Computed values

* OH-terminated amorphous SiO2 (4.1 OH nm⁻²), reaction OH* + AcOH → OAc* + H2O (AcOH = acetic acid), 1.45 nm² of surface per supercell: r2SCAN+rVV10 (remark: one patch of a glass that a learned potential made; the slab has a lower form) H-O distance at the transition state (a bond that the reaction forms) 1.22 Å, Si-O distance at the transition state (a bond that the reaction forms) 1.84 Å, O-H distance at the transition state (a bond that the reaction breaks) 1.17 Å, Si-O distance at the transition state (a bond that the reaction breaks) 1.78 Å, lower bound on the transition state's imaginary frequency 210 cm-1, zero-point correction to the transition-state energy (relative to the separated reactants) -0.03 eV
* amorphous In-Ga-Zn oxide (In:Ga:Zn = 5:1:6), O atom (bonded to 2 In and 2 Zn; 2.98 Å from the defect) at an O vacancy (charge +2; the missing O was bonded to 3 In and 1 Zn; nearest metals In at 2.4 Å, In at 2.5 Å, Zn at 2.7 Å, In at 2.9 Å and Zn at 3.1 Å): r2SCAN meta-GGA (remark: not checked against measurements; a learned potential made the glass; without the cell's charged background, about 0.2 eV higher per unit of positive charge; with the core hole its sign may differ) initial-state O 1s binding-energy shift (relative to its element's mean in the defect-free film) 0.42 eV, initial-state O 1s binding-energy shift (relative to the same atom without the defect) 0.26 eV
* Si(100)-(2×1)-H with singly H-terminated dimer atoms, reaction Si-H* + Si(OEt)4 → Si-Si(OEt)3* + EtOH (ligand exchange on a hydrogen-ended surface), slab model with a 1.18 nm² lateral cell: RPBE//r2SCAN+rVV10 (remark: not checked against measurements; crowded by its periodic images; the saddle covers only part of the step) activation barrier (from the adsorbed state) 2.35 eV, transition-state energy (relative to the separated reactants) 2.73 eV, reverse barrier (from the adsorbed products) 1.16 eV, overall barrier (largest rise from any state to a later one, desorption included) 2.73 eV
* gaseous FeO, name: iron monoxide: r2SCAN-D4//ωB97X-D3(BJ) (remark: the double hybrid and the other functionals disagree) vertical ionization energy 8.70 eV, adiabatic ionization energy 8.70 eV
* a-InGaZnO (In:Ga:Zn = 2:2:1), O atom (bonded to 1 In and 3 Ga at 1.86 to 2.61 Å), defect-free, melt-quenched sample 6: LAK on r2SCAN geometries (remark: such values missed their lab check; a learned potential made the glass) quadrupole coupling C_Q of ¹⁷O 4.23 MHz
* intermediate in the aqueous cleavage of the Si-C bond of Si(OH)3-CH=CH2 (a cluster model of a low-k film, as made or after a plasma) by acid hydrolysis with H3O⁺, 3 further explicit waters, etchant at 1 mol/L, direct path with no adduct; at this point: with the bond whole: B3LYP-D4/C-PCM Si-C distance (bond to the leaving group) 2.446 Å
* Al(N(CH3)2)2(MeC(NMe)2)* dissociation to Al(N(CH3)2)(MeC(NMe)2)* + N(CH3)2* on Al/Ni-terminated NiAl(110), Me-amd: N,N'-dimethylacetamidinate: rev-vdW-DF2 (remark: this method puts whole depositions too far uphill) reaction energy (each species adsorbed separately) -0.06 eV
* gas-phase dissociation CH2C≡CH → CHCCH + H, parent molecule: propargyl radical: ωB97M-V//ωB97X-D3(BJ) (remark: not checked against measurements) bond dissociation energy at 0 K 4.07 eV
* CH3OH* → CH3* + OH* on Ru(10-15): harmonic transition-state theory on r2SCAN+rVV10//rev-vdW-DF2 (remark: the same calculation in rev-vdW-DF2 missed its lab check on barriers; a lower path, on which other bonds change too, may exist) log10 of the forward rate constant in s⁻¹ (200 °C) 1.0, log10 of the forward rate constant in s⁻¹ (300 °C) 3.0, log10 of the forward rate constant in s⁻¹ (400 °C) 4.5, log10 of the backward rate constant in s⁻¹ (300 °C, per site at unit coverages) -10.9, log10 of the reaction probability per collision from the gas (300 °C) -3.0
* amorphous HfO2 with a surface OH density of 6.7 nm⁻², Hf atom (bonded to 4 Br, and to 2 O of the surface) of intact adsorbed HfBr4, adsorption density 0.84 nm⁻²: PBEsol ΔSCF on r2SCAN+rVV10 geometries (remark: its lab check passed, but had no case like this; one small patch, and a learned potential made the glass; its calibration, in a metal, may not carry over; less sure for a transition metal in a compound) core-level Hf 4f7/2 binding energy (from the vacuum level of the adsorbate-free surface, calibrated to one measured line) 21.17 eV
* gaseous Ru(EtCp)Me, name: (ethylcyclopentadienyl)(methyl)ruthenium: ωB97M-V//ωB97X-D3(BJ) (remark: not checked against measurements; a ground state's spin is unsure) adiabatic electron affinity 0.38 eV, anion vertical detachment energy 0.63 eV
* wz-AlN with a cation-site B concentration of 16.7%, zero stress, one Al40B8N48 SQS supercell, coherent switching path through the planar layered-hexagonal structure: r2SCAN meta-GGA (remark: the same calculation in r2SCAN+rVV10 missed its lab check; real films switch at far lower fields) intrinsic coercive field from the path's steepest slope (forward) 33.4 MV/cm, intrinsic coercive field from the path's steepest slope (backward) 30.6 MV/cm
* the gas-phase dissociation PH2Cl → PHCl + H: PBE0-D3(BJ)//ωB97X-D3(BJ) (remark: not checked against measurements) bond dissociation energy at 0 K 3.12 eV
* single gas-phase pair of neutral Ca and Au atoms, lowest electronic state found, relative to the separated-atom limit: scalar-relativistic MP2 (remark: not checked against measurements) interaction energy (1.8 Å apart) 3.675 eV, interaction energy (2 Å apart) 0.124 eV, interaction energy (2.2 Å apart) -1.584 eV
* 4H-SiC, substitutional Te on the C site, 4H polytype, quasicubic carbon site, +2 charge state, defect density 1 × 10²⁰ cm⁻³, without phonon-electron scattering, orientational average: PBEsol (partly with r2SCAN force constants) + T-matrix and Boltzmann transport (remark: the same calculation in r2SCAN missed its lab check on dopants that give free carriers; the defect's scattering is probably a little low; from a small supercell, whose images affect the defect strongly) lattice thermal conductivity at 300 K (with only the defect's force-constant change) 250 W/(m K)
* gas-phase dissociative electron attachment e⁻ + Zr(NH2)3(NMe2) → Zr(NH2)3⁻ + NMe2: B2GP-PLYP-D3(BJ)//ωB97X-D3(BJ) (remark: not checked against measurements) thermochemical threshold energy at 0 K 3.63 eV